Simulation summary

AlH(CH3)2 on the Al-terminated RuAl(100) surface bearing 2.5 acetylacetonate ligands per nm² (1.61 nm² cell, acac: acetylacetonate) was studied in rev-vdW-DF2, where its minimum Al(ads)-Al(surf) bond distance equals 2.60 Å, its shortest interfacial Al–Ru bond, adsorbate Al to surface Ru equals 2.63 Å, its shortest interfacial C–Al bond, adsorbate C to surface Al equals 2.33 Å, its shortest interfacial H–Al bond, adsorbate H to surface Al equals 1.78 Å, its length of the longest Al-C bond within the adsorbed species equals 2.13 Å and its Al-H bond length of the adsorbed species equals 1.75 Å.
CH2CH2OH on Cl/Mo(110) at an Cl precoverage of 8.9 atoms/nm² (simulation cell of 1.12 nm² in the surface plane) was studied in rev-vdW-DF2 (remark: the layer rearranges into a higher form than its reference, and a lower one may exist), where its O-H bond length of the adsorbed species equals 1.00 Å.
A Hf atom (bonded to 5 O at 1.90 to 2.12 Å; 2.2 Å from the defect's centre; 5.2 Å into the amorphous HfO2 from the interface) at an O vacancy (charge +2; 3.2 Å into the amorphous HfO2 from the interface) in a stack of amorphous HfO2 on monolayer WS2 was studied in PBEsol ΔSCF on HSE06+D3(BJ) geometries (remark: atoms' shifts narrowly missed their lab check; one small model of the interface; the frozen core made Hf's shifts 21% too large in test molecules), where its Hf 4f core-level shift relative to the same atom in the defect-free structure equals 0.70 eV, its initial-state contribution to the Hf 4f core-level shift relative to the same atom without the defect equals 0.75 eV and its final-state (screening) contribution to the Hf 4f binding energy shift relative to the same atom in the defect-free structure equals -0.05 eV.
Within GGA-PBEsol, cadmium selenide (CdSe) (No. 186) (WZ, (10-10)[-12-10] shear loading, other σij = 0) is found to have a true (Cauchy) shear stress when sheared by 21% of 2.12 GPa, a true (Cauchy) shear stress when sheared by 24.5% of 2.20 GPa, a true (Cauchy) shear stress when sheared by 28% of 2.23 GPa and a true (Cauchy) shear stress when sheared by 31.5% of 2.16 GPa.